Crystal & Space group & System & Theory & Remark & Result \\
\hline
MgGa2GeO6 (010) & C2/c, monoclinic & film 10.4 angstroms in thickness & GAM & - & electron affinity χ 5.32 eV \\
Ca2SnSe4 & Cmmm, orthorhombic & neutral Sn self-interstitial, 28-atom supercell, referenced to the pure elements & BEEF-vdW & doubtful: it includes the strain energy of another functional's geometry & ΔEf -0.62 eV \\